Calculated properties

Q: What does SevenNet-l3i5 (machine-learned potential) give for ordered In0.5Al1.5O3 (space group No. 8) (remark: without LO-TO splitting)?
A: The highest phonon wavenumber at q = 0 (without LO–TO splitting) is 816 cm⁻¹.

Task: estimate the GGA-PBE result for ordered Cd0.5Zn0.5Ga2O4 (space group No. 12) (remark: without LO-TO splitting).
Answer: highest phonon wavenumber at q = 0 (without LO–TO splitting) 646 cm⁻¹